| Formula | System | Functional | Remark | Vacuum-level shift upon adsorption (vs. the adsorbate-free surface) [eV] |
|---|---|---|---|---|
| amorphous SiO2 with 4.1 OH groups/nm² | intact adsorbed MeNH2, coverage 0.69 × 10¹⁴ cm⁻² | r2SCAN on r2SCAN+rVV10 geometries | one small patch, and a learned potential made the glass; the surface is metastable, as it has a lower form | -0.05 |